First-principles data

* unmodified GaN (10-10) surface, ordered monolayer of the thiol C10H5F17S (R-SH → RS* + H*, R = 1H,1H,2H,2H-perfluorodecyl, H* on a surface anion), 3.04 molecules/nm², 1 per cell: rev-vdW-DF2 (remark: this kind of calculation missed its lab check) d_SAM (top uncoated-surface atom to top adsorbate atom, excl. H) 12.6 Å
* bare ZrN(100), ordered monolayer of the phosphonic acid C4H11O3P (R-PO(OH)2 → RPO3H* + ½ H2, R = butyl), 3.82 molecules per nm², 2 per cell: rev-vdW-DF2 (remark: this kind of calculation missed its lab check) d_SAM (top uncoated-surface atom to top adsorbate atom, excl. H) 6.3 Å
* unmodified NiAl (110) surface, ordered monolayer of the alkyne C10H18 (R-C≡CH → RCC* + ½ H2, R = octyl), 4.33 molecules/nm², 1 per cell: rev-vdW-DF2 (remark: this kind of calculation missed its lab check) d_SAM (top uncoated-surface atom to top adsorbate atom, excl. H) 9.8 Å